scalar-relativistic LDA gives a neutral Sn atom interacting with a neutral W atom in vacuum (lowest electronic state found, head-on collision, by centre-of-mass energy) (remark: not checked against measurements) a distance of closest approach at 300 eV of 0.983 Å, a distance of closest approach at 1000 eV of 0.739 Å and a distance of closest approach at 3000 eV of 0.545 Å.